Computed values

Calculations on gaseous Rh(allyl)(CO)2 (name: (allyl)dicarbonylrhodium) with ωB97M-V without VV10//ωB97X-D3(BJ) yield a dipole moment of 1.98 D.
Calculations on gaseous [Bi(OMe)3]2 with PBE0-D3(BJ) yield a dipole moment of 0.01 D, a HOMO energy of -7.29 eV, a computed HOMO-LUMO gap of 6.26 eV, a zero-point energy of 655.3 kJ/mol, a standard entropy at 298 K of 697 J/(mol K) and a harmonic wavenumber of the strongest infrared band of 447 cm-1.
Calculations on gaseous Al2(OtBu)6 (from the crystal with space group P-1, 1 formula unit per primitive cell, hypothetical packing copied from the In analogue, an ordered model of a disordered crystal) with rev-vdW-DF2 yield a dipole moment of 0.00 D, a lowest harmonic wavenumber of 19 cm-1 and a mean Al-O bond length of 1.777 Å.
With scalar-relativistic r2SCAN, we obtain for a two-atom system of uncharged Ga and Kr in free space (for the lowest state found, signed by the polarity of the krypton end) a dipole moment (1.2 Å apart) of 4.93 D, a dipole moment (1.3 Å apart) of 5.13 D, a dipole moment (1.4 Å apart) of 5.23 D, a dipole moment (1.5 Å apart) of 5.24 D, a dipole moment (1.6 Å apart) of 5.15 D and a dipole moment (1.8 Å apart) of 4.71 D.
With ωB97M-V without VV10//ωB97X-D3(BJ), we obtain for gaseous TeH(NMe2) (name: (dimethylamido)hydridotellurium) a dipole moment of 0.91 D.
With ωB97X-D3(BJ), we obtain for gaseous Ru(CH2)Cp(CO)2 a dipole moment of 3.18 D.
With ωB97M-V without VV10//ωB97X-D3(BJ), we obtain for gaseous RuH(PF3)2 (name: hydridobis(trifluorophosphine)ruthenium) a dipole moment of 3.46 D.
With PBE0-D3(BJ), we obtain for gaseous HfCl(NH2)3 a dipole moment of 2.72 D, a HOMO energy of -7.42 eV, a computed HOMO-LUMO gap of 6.85 eV, a zero-point energy of 197.5 kJ/mol, a standard entropy at 298 K of 399 J/(mol K) and a harmonic wavenumber of the strongest infrared band of 464 cm-1.
Calculations on a two-atom system of uncharged K and Xe in free space (for the lowest state found, signed by the polarity of the xenon end) with scalar-relativistic r2SCAN yield a dipole moment (0.25 Å apart) of 1.90 D, a dipole moment (0.3 Å apart) of 0.67 D, a dipole moment (0.35 Å apart) of 1.22 D, a dipole moment (0.4 Å apart) of -0.95 D, a dipole moment (0.45 Å apart) of -5.01 D and a dipole moment (0.5 Å apart) of -5.35 D.
Calculations on gaseous ZnMe(CH2Ph) (name: (benzyl)(methyl)zinc) with ωB97M-V without VV10//ωB97X-D3(BJ) yield a dipole moment of 0.89 D.
With PBE0-D3(BJ), we obtain for gaseous Si2Cl6 a dipole moment of 0.01 D, a HOMO energy of -8.73 eV, a computed HOMO-LUMO gap of 7.58 eV, a zero-point energy of 32.0 kJ/mol, a standard entropy at 298 K of 446 J/(mol K) and a harmonic wavenumber of the strongest infrared band of 611 cm-1.
With PBE0-D3(BJ), we obtain for gaseous MoBr2 a dipole moment of 2.49 D, a HOMO energy of -6.63 eV, a computed HOMO-LUMO gap of 2.98 eV, a zero-point energy of 3.7 kJ/mol, a standard entropy at 298 K of 335 J/(mol K) and a harmonic wavenumber of the strongest infrared band of 314 cm-1.
Calculations on gaseous MgH(NHMe) (name: hydrido(methylamido)magnesium) with ωB97M-V without VV10//ωB97X-D3(BJ) yield a dipole moment of 0.64 D.
Calculations on gaseous ZnCl(NHtBu) with PBE0-D3(BJ) yield a dipole moment of 2.66 D, a HOMO energy of -6.59 eV, a computed HOMO-LUMO gap of 5.75 eV, a zero-point energy of 364.2 kJ/mol, a standard entropy at 298 K of 413 J/(mol K) and a harmonic wavenumber of the strongest infrared band of 1256 cm-1.
Calculations on a two-atom system of uncharged Te and Re in free space (for the lowest state found, signed by the polarity of the rhenium end) with scalar-relativistic r2SCAN yield a dipole moment (1.5 Å apart) of -0.21 D, a dipole moment (1.6 Å apart) of 0.05 D, a dipole moment (1.8 Å apart) of 0.26 D, a dipole moment (2 Å apart) of 1.96 D, a dipole moment (2.2 Å apart) of 2.62 D and a dipole moment (2.4 Å apart) of 3.29 D.
Calculations on gaseous Hf(allyl)(NMe2)3 with PBE0-D3(BJ) yield a dipole moment of 0.37 D, a HOMO energy of -5.53 eV, a computed HOMO-LUMO gap of 4.98 eV, a zero-point energy of 821.9 kJ/mol, a standard entropy at 298 K of 609 J/(mol K) and a harmonic wavenumber of the strongest infrared band of 2958 cm-1.
With ωB97M-V without VV10//ωB97X-D3(BJ), we obtain for gaseous Lu(OH)2 (name: dihydroxolutetium) a dipole moment of 0.30 D.
With ωB97M-V without VV10//ωB97X-D3(BJ), we obtain for gaseous WCl5(NCMe) (name: (acetonitrile)pentachlorotungsten) a dipole moment of 8.56 D.
Calculations on gaseous Ru(iPr-amd)2(CO)2 (iPr-amd: N,N'-diisopropylacetamidinato) with PBE0-D3(BJ) yield a dipole moment of 3.11 D, a HOMO energy of -5.50 eV, a computed HOMO-LUMO gap of 5.19 eV, a zero-point energy of 1333.4 kJ/mol, a standard entropy at 298 K of 803 J/(mol K) and a harmonic wavenumber of the strongest infrared band of 2046 cm-1.
Calculations on gaseous GeClBr3 (name: tribromochlorogermane) with ωB97M-V without VV10//ωB97X-D3(BJ) yield a dipole moment of 0.33 D.
With scalar-relativistic r2SCAN, we obtain for a two-atom system of uncharged F and Au in free space (for the lowest state found, signed by the polarity of the gold end) a dipole moment (0.6 Å apart) of -0.95 D, a dipole moment (0.7 Å apart) of -1.93 D, a dipole moment (0.8 Å apart) of -2.83 D, a dipole moment (0.9 Å apart) of -3.17 D, a dipole moment (1 Å apart) of -2.88 D and a dipole moment (1.1 Å apart) of -2.09 D.
Calculations on gaseous Rh(C2H5)ClI(CO)2 with ωB97X-D3(BJ) yield a dipole moment of 1.96 D.
With ωB97X-D3(BJ), we obtain for gaseous Nb(SiCl3)Cl4 a dipole moment of 0.85 D.
With scalar-relativistic r2SCAN, we obtain for a two-atom system of uncharged Ru and Tl in free space (for the lowest state found, signed by the polarity of the thallium end) a dipole moment (1.5 Å apart) of -0.96 D, a dipole moment (1.6 Å apart) of -0.94 D, a dipole moment (1.8 Å apart) of 0.33 D, a dipole moment (2 Å apart) of 0.42 D, a dipole moment (2.2 Å apart) of 0.52 D and a dipole moment (2.4 Å apart) of 0.75 D.
With ωB97M-V without VV10//ωB97X-D3(BJ), we obtain for gaseous c-Si6H12 (name: cyclohexasilane) a dipole moment of 0.00 D and a mean static electronic polarizability of 26.7 Å³.
With ωB97X-D3(BJ), we obtain for gaseous MoO2BrCl a dipole moment of 1.15 D.
With PBE0-D3(BJ), we obtain for gaseous BiH2Et a dipole moment of 0.99 D, a HOMO energy of -6.94 eV, a computed HOMO-LUMO gap of 6.41 eV, a zero-point energy of 203.0 kJ/mol, a standard entropy at 298 K of 324 J/(mol K) and a harmonic wavenumber of the strongest infrared band of 1811 cm-1.
Calculations on gaseous Al(OOH)F2 with ωB97X-D3(BJ) yield a dipole moment of 2.47 D.
With ωB97X-D3(BJ), we obtain for gaseous Zr(SiClF2)Cl3 a dipole moment of 0.47 D.
With ωB97M-V without VV10//ωB97X-D3(BJ), we obtain for gaseous AlMe2(OAc) (name: (acetato)dimethylaluminium) a dipole moment of 2.30 D.
Calculations on a two-atom system of uncharged H and Zr in free space (for the lowest state found, signed by the polarity of the zirconium end) with scalar-relativistic r2SCAN yield a dipole moment (0.05 Å apart) of 0.21 D, a dipole moment (0.07 Å apart) of 0.09 D, a dipole moment (0.1 Å apart) of -0.09 D, a dipole moment (0.125 Å apart) of -0.18 D, a dipole moment (0.15 Å apart) of -0.21 D and a dipole moment (0.2 Å apart) of -0.19 D.
Calculations on gaseous RhH(Me-amd)Cl(CO)2 (Me-amd: N,N'-dimethylacetamidinate) with ωB97X-D3(BJ) (remark: a species has a lower, rearranged form) yield a dipole moment of 3.54 D.